Simulation summary

Formula & Space group & Case & Method & Formation energy [eV] \\
\hline
LiCaN & Pnma & neutral Ca$_{Li}$, 24-atom cell, from the pure elements & r2SCAN meta-GGA & 2.07 \\